DFT results

r²SCAN run on CuSi3 (Cmcm, No. 63) finished: E_f = 0.02 eV per atom
r²SCAN run on AuPtO4 (P21/c, No. 14) finished: calculated density = 11.43 g cm⁻³, cohesive energy Ec = 3.67 eV per atom, D(EF) = 0.166 per eV per atom
HSE run on calcium tin oxide (R-3, No. 148) finished: calculated smallest direct band-gap energy Eg,dir = 5.08 eV
r²SCAN run on Cu4SrO3 (Pmma, No. 51) finished: average volume per atom = 12.8 Å³ per atom